DFT results

At the self-consistent HSE06 on r2SCAN+rVV10 geometries level, a shorted capacitor of wurtzite AlN (0001) between Pd(111) electrodes (8 cation planes thick, fcc Pd strained to fit the film, abrupt single-domain model) (remark: the same calculation in HSE06 missed its lab check; a hybrid is unreliable in the metal) shows an electron barrier (interface that the polarization points away from) of 3.94 eV, an electron barrier (interface that the polarization points toward) of 3.50 eV, a hole barrier (interface that the polarization points away from) of 1.72 eV and a hole barrier (interface that the polarization points toward) of 2.16 eV.

According to DFT-PBEsol, Au2InGa2 in P63/mmc (r²SCAN geometry) has a mean Fermi velocity of 10.3 ×10⁵ m/s.

According to DD-RSH-CAM, Ta_Y in rhombohedral yttrium oxyfluoride in R-3m has a highest stable charge of 2 e.

At the PBEsol + Landauer transport level, Mn at the Σ7 (111) twist grain boundary in fcc Cu (substituting for Cu, 0.86 solute atoms per nm²) (remark: the same calculation in r2SCAN missed its lab check on pure metals' clean boundaries; the solute changed the boundary's structure; the functionals differ widely on the added resistance; what a magnetic solute adds depends strongly on the functional; may not be converged) shows a specific resistance of one spin channel alone (spin up) of 0.223 fΩ m² and a specific resistance of one spin channel alone (spin down) of 0.290 fΩ m².

At the transition-state theory on r2SCAN+rVV10 level, the reaction Ru(EtCp)2 → C14H17Ru* + H* (by C-H scission; Ru(EtCp)2 = bis(ethylcyclopentadienyl)ruthenium) at a full inhibitor layer of pyridine (bound by pyridine → C5H4N* + ½ H2; 4.7 per nm²) on clean W(110) (A = 1.48 nm², P = 10 Pa) (remark: not checked against measurements; assumes that the H is carried off; the inhibitors move aside, over an unknown barrier; with estimated vibrations) shows a log10 of the net rate per site in s⁻¹, ignoring competing reactions (150 °C) of -15.9, a log10 of the net rate per site in s⁻¹, ignoring competing reactions (250 °C) of -13.2 and a log10 of the net rate per site in s⁻¹, ignoring competing reactions (350 °C) of -11.3.

According to PBEsol ΔSCF on r2SCAN+rVV10 geometries, an F atom (in F4Mo; bonded to Mo; one of 2 alike) of reacted MoF6 (split into F4Mo (on Si and Ti) and 2 × F (on Ti)) on TiSi2(001) (Strukturbericht C54, clean surface) (surface coverage 0.64 nm⁻²) (remark: not checked against measurements; the thin slab distorts; the surface is metastable, as it has a lower form; other products may be lower) has a core-level F 1s binding-energy shift (relative to F bonded to Mo in gaseous MoF6, after adding the adsorbate-free surface's work function) of -5.39 eV.

According to ωB97M-V//ωB97X-D3(BJ), anion dissociation (InOI⁻ → InO⁻ + I, gas phase) (remark: not checked against measurements) has a dissociation energy at 0 K of 2.04 eV.

According to LAK ΔSCF on r2SCAN geometries, a Ga atom (neighbours O at 1.83, 1.84, 1.88 and 1.91 Å; nearest metal Ga at 2.83 Å; 2.77 Å from the defect) at interstitial H (charge +1; as a hydroxyl; nearest metals Ga at 2.4 Å, Ga at 2.5 Å, In at 2.5 Å, Ga at 2.8 Å and Ga at 2.9 Å) in amorphous In-Ga mixed oxide with a molar In-to-Ga ratio of 1:5 (remark: not checked against measurements; a learned potential made the glass; without the cell's charged background, about 0.2 eV higher per unit of positive charge) has a core-level Ga 2p binding-energy shift (relative to its element's mean in the defect-free film) of 0.10 eV.

According to optB88-vdW on rev-vdW-DF2 geometries, an ordered monolayer of the phosphonic acid C11H25O3P (R-PO(OH)2 → RPO3H* + H*, R = undecyl, H* on a surface anion) on bare monoclinic HfO2(-111) (remark: not checked against measurements; a small difference, which magnifies errors; at one density or more, a proton has passed between the heads, so the equation gives their average form; at one density or more, protons moved, so the layer isn't quite the equation's product) has a reaction energy per added molecule (on going from 2.29 to 4.58 per nm², negative if favourable) of -3.1 eV.

According to r2SCAN ΔSCF, an In atom (neighbours O at 2.10, 2.12, 2.14, 2.15 and 2.20 Å; nearest metal Zn at 3.04 Å) in a-In–Ga–Zn–O with cation ratio In:Ga:Zn = 2:1:3 (quenched structure 2, no defects) (remark: not checked against measurements; a learned potential made the glass) has a core-level In 3d binding-energy shift (relative to its element's mean in the defect-free film) of 0.31 eV.

According to r2SCAN+rVV10 on rescaled rev-vdW-DF2 geometries, a single copper atom substituted into the iridium lattice 1.8 Å beneath the (100) face (remark: the same calculation in rev-vdW-DF2 missed its lab check on pure metals; the real surface reconstructs, unlike this one) has a substitution energy (Cu taken from solid Cu, Ir returned to solid Ir) of 0.51 eV and a segregation energy (from the like site 3.8 Å deep, negative if this site is favored) of 0.05 eV.

At the CCSD(T)//ωB97X-D3(BJ) level, the electron-induced dipolar dissociation of gaseous CHF2CH2 into F⁻ and C2H3F⁺ (parent molecule: 2,2-difluoroethyl radical) (remark: not checked against measurements) shows a thermochemical threshold energy at 0 K of 9.18 eV.

According to ωB97X-D3(BJ), the gas-phase reaction HCl + cyclo[CH2SiH2CH2SiH2] → CH3SiH2CH2SiH2Cl (second reactant: a molecular model of a carbosilane ring of two Si; surface modeled: a low-k organosilicate) has a H-Cl distance (broken bond, in the product) of 3.23 Å, a H-Cl Mayer bond order (broken bond, in the product) of 0.00, a H-C distance (new bond in the product) of 1.10 Å, a H-C Mayer bond order (new bond in the product) of 0.93, a Si-Cl distance (new bond in the product) of 2.06 Å and a Si-Cl Mayer bond order (new bond in the product) of 1.10.

At the r2SCAN+rVV10 level, Re on W's site beside O on Se's site in free-standing monolayer 2H-WSe2 (remark: a lower bound, as the guest's own compounds aren't counted; not checked against measurements) shows a formation energy when neutral (W-rich, with Re from hcp Re and O from O2 gas) of -0.88 eV and a formation energy when neutral (Se-rich, with Re from hcp Re and O from O2 gas) of -1.69 eV.

According to LAK on r2SCAN geometries, a Ga atom (with a share of the trapped electrons; neighbours O at 1.92, 1.93, 1.95 and 2.02 Å; nearest metal Zn at 3.07 Å; 1.85 Å from the defect) at an O vacancy (charge 0; the missing O was bonded to 3 In and 1 Ga; nearest metals Ga at 1.8 Å, In at 2.0 Å, In at 2.3 Å, In at 2.6 Å and Ga at 3.6 Å) in amorphous InGaZnO4 (remark: such values missed their lab check; a learned potential made the glass; it may ionize in a larger cell; the sign means little, as η is near 1) has a quadrupole coupling C_Q of ⁷¹Ga of 14.7 MHz and a field-gradient asymmetry η of 0.76.

At the scalar-relativistic LDA level, an isolated system of one neutral boron atom and one neutral technetium atom (lowest electronic state found, relative to the separated-atom limit) (remark: not checked against measurements) shows an interaction energy (0.125 Å apart) of 9908.9 eV, an interaction energy (0.15 Å apart) of 7159.9 eV, an interaction energy (0.2 Å apart) of 4197.3 eV, an interaction energy (0.25 Å apart) of 2712.9 eV, an interaction energy (0.3 Å apart) of 1809.2 eV and an interaction energy (0.35 Å apart) of 1233.8 eV.

At the r2SCAN+rVV10 level, the etch step (*Si)SiF3 + F2(g) → *SiF + SiF4(g) (F2 breaking the last Si-Si back bond; once the site has reacted with 2 F2) on Si(111) with a full layer of F, one on each top Si atom (1.15 nm² supercell) (remark: not checked against measurements; a better way to the gas may need less; an adsorbed atom starts beneath the surface; other bonds change too; the product probably lies well above its usual form) shows a desorption energy of the gaseous product of 0.40 eV.

According to harmonic transition-state theory on RPBE//rev-vdW-DF2, the surface reaction CH3CHNHCH3_ads → CH3CNHCH3_ads + H_ads on single-crystal Ru(0001) has a log10 of the forward rate constant in s⁻¹ (200 °C) of 10.2, a log10 of the forward rate constant in s⁻¹ (300 °C) of 10.7, a log10 of the forward rate constant in s⁻¹ (400 °C) of 11.0 and a log10 of the backward rate constant in s⁻¹ (300 °C, per site at unit coverages) of 7.9.

According to LDA on r2SCAN geometries, the antiphase boundary on (110) in ZnSe in F-43m (after sliding sideways from the ideal structure, with 2×10²⁰ free electrons per cm³) (remark: not checked against measurements) has a fault energy of 1765 mJ/m².

At the optB88-vdW//rev-vdW-DF2 level, HI adsorbed on Al-terminated θ-CuAl2(001) precovered with 10.9 F per nm² (1.46 nm² cell) (remark: the same calculation in rev-vdW-DF2 missed its lab check on clean surfaces; the surface itself rearranges; the layer rearranges into a lower form than its reference; the search may have missed a lower arrangement of the layer; may include a further rebuilding of the surface) shows an adsorption energy (negative if bound) of -0.01 eV.

According to scalar-relativistic CCSD(T), an isolated system of one neutral copper atom and one neutral arsenic atom (lowest electronic state found, relative to the separated-atom limit) (remark: not checked against measurements) has an interaction energy (1.2 Å apart) of 36.17 eV, an interaction energy (1.3 Å apart) of 21.91 eV, an interaction energy (1.4 Å apart) of 12.95 eV, an interaction energy (1.5 Å apart) of 7.222 eV, an interaction energy (1.6 Å apart) of 3.552 eV and an interaction energy (1.8 Å apart) of -0.236 eV.

At the transition-state theory on ωB97M-V//r2SCAN+rVV10 level, the reaction SiHCl3(g) → SiHCl2* + Cl* (dissociative adsorption; SiHCl2 goes to the C atom and Cl to the Si atom) at the two atoms of one dimer (bare Si and bare C) on otherwise H-covered Si(001)-2×1 (2.36 nm² cell) (remark: r2SCAN+rVV10 missed its lab check on barriers) shows a log10 of the rate of crossing the barrier in s⁻¹ (from the gas at 1 Torr, per free site, 400 °C) of 2.9, a log10 of the rate of crossing the barrier in s⁻¹ (from the gas at 1 Torr, per free site, 600 °C) of 2.6, a log10 of the rate of crossing the barrier in s⁻¹ (from the gas at 1 Torr, per free site, 800 °C) of 2.4, a log10 of the rate of crossing the barrier in s⁻¹ (from the gas at 1 Torr, per free site, 1000 °C) of 2.4, a log10 of the rate constant of crossing the barrier in s⁻¹ (from the adsorbed state, 400 °C) of 10.4 and a log10 of the rate constant of crossing the barrier in s⁻¹ (from the adsorbed state, 600 °C) of 10.7.

At the binary-encounter-Bethe (BEB) theory on Hartree-Fock orbitals with an ωB97M-V threshold level, gaseous B(NHMe)3 (name: tris(methylamino)borane) (remark: not checked against measurements) shows a total electron-impact ionization cross section at 10 eV of 0.618 Å², a total electron-impact ionization cross section at 12 eV of 1.34 Å², a total electron-impact ionization cross section at 15 eV of 2.66 Å², a total electron-impact ionization cross section at 20 eV of 6.15 Å², a total electron-impact ionization cross section at 30 eV of 11.6 Å² and a total electron-impact ionization cross section at 50 eV of 16.4 Å².

At the rev-vdW-DF2 level, SiBr2N(CH3)2* → SiBrN(CH3)2* + Br* on the Si-terminated NbSi2(10-12) surface (remark: this method missed its lab check) shows an activation barrier from the adsorbed reactant of 0.30 eV.

According to DD-PBE0, interstitial O in amorphous In-Zn oxide (In:Zn = 5:1) (at a site where it rests at charge 0 as a peroxide ion, with O bonded to In at 2.19 Å, In at 2.20 Å, In at 2.64 Å, and O bonded to In at 2.13 Å, In at 2.29 Å) (remark: a learned potential made the glass; not checked against measurements, and a related check on crystals missed; one site in one model; includes a lasting rearrangement of the glass) has a transition level below conduction band (0/-2) of 0.49 eV and a transition level above valence band (0/-2) of 2.05 eV.

At the DFT-r2SCAN level, Ni on Ga's site in zinc-blende GaAs in F-43m (charge -1, 2 unpaired electrons) shows a distance from Ni to As (the 4 nearest As) of 2.36 Å and a stretching force constant between Ni and As (the 4 nearest As) of 5.4 eV/Å².

According to rev-vdW-DF2 on r2SCAN+rVV10 geometries, one Xe atom in a-SiO2 with OH:Si = 1:6 (Si36O75H6 cell) (bottleneck of one cell, ring atoms: 10 Si and 10 O, center to nearest atom of unperturbed glass: 1.85 Å, shortest contact: 2.86 Å for Xe–H) (remark: not checked against measurements; the glass is a bond-switching model) has a barrier to permeation (highest point of the easiest path through the glass, relative to the free gas) of 2.62 eV and a barrier to diffusion (highest point of the easiest path through the glass, relative to the lowest site) of 2.62 eV.

At the RPBE level, Cu_Nb in Nb (niobium) in Im-3m (remark: the same calculation in PBEsol missed its lab check) shows an isotropic principal value of the elastic dipole (positive if it expands the crystal) of -5.4 eV.

At the HSE06 ΔSCF on r2SCAN geometries level, an O atom (neighbours Ga at 1.86 Å (which has 4 O), Zn at 1.97 Å (4 O), In at 2.04 Å (5 O); 3.13 Å from the defect) at an O vacancy (charge 0; the missing O was bonded to 1 In and 2 Ga; nearest metals Ga at 1.5 Å, Ga at 1.6 Å, In at 2.3 Å, Zn at 3.1 Å and Ga at 3.4 Å) in a-In–Ga–Zn–O with cation ratio In:Ga:Zn = 1:1:2 (remark: not checked against measurements; a learned potential made the glass) shows a core-level O 1s binding-energy shift (relative to its element's mean in the defect-free film) of 0.09 eV.

At the scalar-relativistic r2SCAN level, an isolated system of one neutral copper atom and one neutral lanthanum atom (different orbitals for different spins, lowest state found) shows a net number of unpaired spins (0.45 Å apart) of 4, a net number of unpaired spins (0.5 Å apart) of 4, a net number of unpaired spins (0.6 Å apart) of 4, a net number of unpaired spins (0.7 Å apart) of 2, a net number of unpaired spins (0.8 Å apart) of 2 and a net number of unpaired spins (0.9 Å apart) of 2.

According to PBEsol ΔSCF on r2SCAN+rVV10 geometries, a C atom (bonded to 3 H, and to Al and 2 Ru of the surface) of intact adsorbed CH3 on clean (110)-oriented RuAl surface (surface coverage 1.00 nm⁻²) (remark: its lab check passed, but had no case like this) has a core-level C 1s binding energy (from the Fermi level, calibrated to one measured line) of 284.20 eV.

At the scalar-relativistic LDA level, an isolated system of one neutral zirconium atom and one neutral osmium atom (lowest state found, head-on (180° c.m. scattering), c.m. energies) (remark: not checked against measurements; lacks spin-orbit coupling, which matters here) shows a distance of closest approach (at 1 eV) of 1.580 Å, a distance of closest approach (at 3 eV) of 1.551 Å, a distance of closest approach (at 10 eV) of 1.476 Å, a distance of closest approach (at 30 eV) of 1.347 Å and a distance of closest approach (at 100 eV) of 1.146 Å.